Calculated properties

r2SCAN predicts that substitutional Sn on Si site 1 (3 Ge and 1 Si neighbors) in layer 5 of the a-Ti0.50(Si,Ge)0.50/Si0.5Ge0.5 interface (sample 13) has a V_doped − V_undoped of 8.16 Å3, a residual ΔE after dopant removal of 0.00016 eV and an absolute residual volume change after dopant removal of 0.23 Å3.
r2SCAN gives the Al-on-Si substitution with 6 Ti and 2 Si neighbours in the film of the a-Ti0.50Si0.50-on-Si contact (site 4, sample 15) a V_doped − V_undoped of 2.25 Å3, a residual ΔE after dopant removal of 0.00059 eV and an absolute residual volume change after dopant removal of 0.054 Å3.
r2SCAN gives substitutional S on the Si site (site 1, 3 Ge and 1 Si neighbors) in the film of an amorphous Ti0.50(Si,Ge)0.50 contact on Si0.5Ge0.5 (wide sample 6) a V_doped − V_undoped of 6.61 Å3, a residual ΔE after dopant removal of 0.00036 eV and an absolute residual volume change after dopant removal of 0.22 Å3.
r2SCAN predicts that the B-doped a-Ti0.50(Si,Ge)0.50/Si0.5Ge0.5 contact (sample 4, dopant on Ge site 6 of the film, next to 7 Ti, 1 Ge and 1 Si) has a V_doped − V_undoped of -0.228 Å3, a residual ΔE after dopant removal of -0.00081 eV and an absolute residual volume change after dopant removal of 0.71 Å3.
r2SCAN gives the phosphorus dopant replacing germanium at site 3 of atomic plane 2 (coordinated by 2 Ge and 2 Si) at the interface between Si0.5Ge0.5 and amorphous Ti0.50(Si,Ge)0.50, sample 9 a V_doped − V_undoped of 6.38 Å3, a residual ΔE after dopant removal of 0.0032 eV and an absolute residual volume change after dopant removal of 0.26 Å3.
r2SCAN gives B for Si in plane 3 (site 4, with 4 Si as neighbours) at a contact of amorphous Ti0.50Si0.50 on Si, sample 14 a V_doped − V_undoped of -10.2 Å3, a residual ΔE after dopant removal of 0.00017 eV and an absolute residual volume change after dopant removal of 0.25 Å3.
r2SCAN predicts that the selenium dopant replacing germanium at site 3 of atomic plane 5 (coordinated by 1 Ge and 3 Si) at the interface between Si0.5Ge0.5 and amorphous Ti0.33(Si,Ge)0.67, sample 4 has a V_doped − V_undoped of 6.44 Å3, a residual ΔE after dopant removal of 0.0016 eV and an absolute residual volume change after dopant removal of 0.18 Å3.
r2SCAN gives the Sb-doped a-Ti0.33Si0.67/Si contact (sample 3, dopant on Si site 1 in plane 4, with 4 Si neighbors) a V_doped − V_undoped of 6.64 Å3, a residual ΔE after dopant removal of 0.00032 eV and an absolute residual volume change after dopant removal of 0.17 Å3.